First-principles data

HISS gives a neutral Ti-on-In antisite in Hf₉TiIn₂ (P4/mmm, #123) (24 atoms per supercell) a density of states within about 0.4 eV of the Fermi level of 0.838 states/eV per atom.